1. monoclinic Mg3TeSe2 (space group Cc): HSE06 electronic dielectric constant 4.55, optical refractive index 2.13, Δn 0.003, reflectance in the transparent region below the gap 0.131, electronic polarizability 22.0 Å³ per formula unit
2. orthorhombic ZnBeS2 (space group Pna21), holes: r²SCAN with spin–orbit coupling maximum S²σ/τ at 300 K for abs(S) ≥ 100 μV/K 8.4 ×10¹⁰ W/(m K² s)
3. wurtzite MgTe (space group P63mc): r²SCAN+rVV10 Mg-projected mean phonon frequency 226 cm^-1, Te-projected mean phonon frequency 93 cm^-1
4. monoclinic AgP3Se6 (space group C2), free carriers (electrons): r²SCAN with spin–orbit coupling (remark: The undoped crystal's own electrons and holes change the coefficient by 10 μV/K or more up to 10¹⁸ per cm³ at 900 K, and the second set's often at heavier doping and lower temperature too. Those values hang on the gap, and on giving electrons and holes the same relaxation time. r2SCAN usually makes a gap too narrow. HSE06 gives these bands a gap of 1.38 eV) thermoelectric power at 600 K and a carrier density of 1e+18 cm⁻³ -602 μV K⁻¹, thermoelectric power at 600 K and a carrier density of 1e+19 cm⁻³ -405 μV K⁻¹, thermoelectric power at 600 K and a carrier density of 1e+20 cm⁻³ -221 μV K⁻¹, thermoelectric power at 600 K and a carrier density of 1e+21 cm⁻³ -84 μV K⁻¹
5. rhombohedral Sr3Sc(BO3)3 (space group R-3), free carriers (electrons): r²SCAN with spin–orbit coupling (remark: The electrons are so heavy that they may hop rather than move in bands, which the calculation assumes) thermoelectric power at 900 K and a carrier density of 1e+18 cm⁻³ -901 μV K⁻¹, thermoelectric power at 900 K and a carrier density of 1e+19 cm⁻³ -702 μV K⁻¹, thermoelectric power at 900 K and a carrier density of 1e+20 cm⁻³ -504 μV K⁻¹, thermoelectric power at 900 K and a carrier density of 1e+21 cm⁻³ -304 μV K⁻¹
6. monoclinic MnP2O6 (space group C2/c): r²SCAN+U Mn-projected mean phonon frequency 191 cm^-1, P-projected mean phonon frequency 640 cm^-1, O-projected mean phonon frequency 522 cm^-1
7. monoclinic MgTi2O2(PO4)2 (space group P21/c): r2SCAN centre wavenumber of the strongest Raman band 698 cm^-1, Raman peak area percent (strongest line) 47, Raman scattering efficiency of the most intense mode 970 ×10⁻⁹ per cm per sr, total Raman efficiency S_tot 2100 ×10⁻⁹ per cm per sr, average electronic dielectric constant 3.59
8. tetragonal Zr2Pd2InBi (space group I-42d), 600 K: r2SCAN median mean free path (MFP) of heat-conducting phonons 50 nm, median velocity of the phonons responsible for heat conduction 2.3 km/s, median phonon lifetime (heat-carrying modes) 16 ps